monoclinic CaIrO4 (#14) by DFT-r2SCAN -> formation energy -1.59 eV/atom
MnV3(OH)12 (P1) by r2SCAN+U+rVV10 -> largest atomic magnetic moment 3.46 μ_B, net magnetization 0.56 T, E(lowest non-FM order) − E(FM) 2 meV per magnetic atom
orthorhombic K2Ni3Se4 (#69), no spin by DFT-PBE -> V/N 24.4 Å³ per atom
cubic RhCuZn2 (#225) by DFT-r2SCAN -> theoretical density 9.56 g/cc, cohesive energy (E_coh) 3.38 eV/atom, electronic density of states at the Fermi level N(EF) 0.39 per eV per atom
rhombohedral calcium nitride (#167) by DFT-r2SCAN -> V/N 18.1 Å³ per atom
Ca2ZrTe4 (Cmmm) by r2SCAN+rVV10 -> formation energy -1.49 eV/atom
Li2BaGeSe4 (I-42m) by DFT-PBE -> magnetic moment per atom 0.00 Bohr magnetons per atom
K2SeAt6 (P4/mnc) by r2SCAN+rVV10 -> calculated bandgap energy 0.98 eV
hexagonal Li5AsTe (#194) by r2SCAN+rVV10 -> V/N 18.7 Å³ per atom
LaRhTe (P63mc) by r2SCANh -> formation energy -1.40 eV/atom
LiMnCuGe (F-43m) by DFT-r2SCAN -> E(lowest non-FM order) − E(FM) -144 meV per magnetic atom
tetragonal KVMoF6 (#129) by r2SCAN+U -> V/N 15.7 Å³ per atom
LiMg2Co5Ge2 (R-3m) by DFT-r2SCAN -> V/N 12.2 Å³ per atom
trigonal LiCrSe2 (#164) by DFT-r2SCAN -> theoretical density 4.88 g/cc, decomposition energy ΔEd (compound minus competing phases) -61 meV/atom, cohesive energy (E_coh) 3.65 eV/atom
tetragonal ScGeTe (#129), no spin by DFT-r2SCAN -> bulk modulus K 65 GPa
tetragonal MgVHO2 (#123) by DFT-r2SCAN -> magnetic moment per atom 0.00 Bohr magnetons per atom
Sr4Cr5O9 (Cmmm) by r2SCAN+rVV10 -> V/N 13.3 Å³ per atom
MgMn2O4 (I41/amd), gap: HSE06, wavelength: 589, thickness: 500 by r2SCAN+U with independent particles and HSE06's gap -> electronic contribution to the relative permittivity at the independent-particle level 4.05
cubic cesium hexafluoromanganate(IV) (#225) by r2SCAN+rVV10 -> theoretical density 4.22 g/cc, decomposition energy ΔEd (compound minus competing phases) -57 meV/atom, cohesive energy (E_coh) 4.21 eV/atom [experiment: density 4.068 g/cm³ (K2PtCl6 type, X-ray density)]
orthorhombic InSn2I4Cl (#42), gap: HSE06, wavelength: 589, thickness: 500 by r2SCAN+rVV10 with independent particles and HSE06's gap, at 589 nm -> real part of the refractive index at 589 nm (provided the direct gap exceeds the photon energy) 3.03, birefringence Δn at 589 nm for a photon energy below the direct gap 0.316
orthorhombic Ca2FeGaO5 (#46) by DFT-r2SCAN -> maximum altermagnetic splitting ΔE_max 0.02 eV, avg. altermagnetic splitting ΔE_avg 0.003 eV, energy of the lowest non-altermagnetic order relative to the lowest altermagnetic order 6.0 meV per magnetic atom
monoclinic Y2MnFeO6 (#11) by r2SCAN+U -> theoretical density 5.65 g/cc, decomposition energy ΔEd (compound minus competing phases) 17 meV/atom
delafossite AgLuO2 by DFT-r2SCAN -> theoretical density 8.31 g/cc, decomposition energy ΔEd (compound minus competing phases) -4 meV/atom
tetragonal thorium tetrachloride (#97) by DFT-HSE06 -> calculated smallest direct gap 4.31 eV
monoclinic Li4Mg3Hg2 (#12) by DFT-r2SCAN -> formation energy -0.24 eV/atom
rhombohedral NiCrO3 (#155) by r2SCAN+rVV10 -> V/N 9.3 Å³ per atom
cubic chromium (#229), no spin by DFT-r2SCAN -> formation energy 0.26 eV/atom
monoclinic Cs4Sn3I2Br10 (#12) by r2SCAN+rVV10 -> theoretical density 4.43 g/cc, decomposition energy ΔEd (compound minus competing phases) 26 meV/atom, cohesive energy (E_coh) 2.97 eV/atom
orthorhombic KMnO2 (#26) by r2SCAN+U -> theoretical density 3.78 g/cc
tetragonal CrNbF6 (#123) by r2SCAN+U -> largest atomic magnetic moment 2.67 μ_B, net magnetization 0.14 T, abs((N_↑ − N_↓)/(N_↑ + N_↓)) at EF 26 %, E(lowest non-FM order) − E(FM) -20 meV per magnetic atom
Cu3FeS4 (I-42m) by DFT-r2SCAN -> largest atomic magnetic moment 3.27 μ_B, net magnetization 0.25 T, abs((N_↑ − N_↓)/(N_↑ + N_↓)) at EF 79 %, E(lowest non-FM order) − E(FM) 113 meV per magnetic atom
triclinic CuBrCl5 (#2) by r2SCAN+rVV10 -> magnetic moment per atom 0.00 Bohr magnetons per atom